At the r2SCAN level, Br1 C1 I1 P2 Sr2 (Cm, monoclinic) shows a d_avg (P site to first-shell neighbours) of 1.639 Å.